Computed values

compound, symmetry, case, theory, remark, result
orthorhombic TiO2, Pnma, "niobium substitutional on titanium, 1 in 8", r2SCAN meta-GGA, doubtful: it includes the strain energy of another functional's geometry, energy of substitution 1.84 eV
monoclinic In3Ga3Sb5As, Cm, -, PET-MAD-S 1.6 (machine-learned potential), -, "Voigt–Reuss–Hill shear modulus 24.77 GPa; E_VRH 63.11 GPa; frequency of the highest optical mode at Γ in the computed cell 223.5 cm-1; mixing energy relative to InGaSb2 and InGaAs2 in the R3m structure -2.997 meV atom⁻¹; Poisson's ratio (Voigt–Reuss–Hill average) 0.274; theoretical Vickers hardness (Hv, empirical model) 3.741 GPa"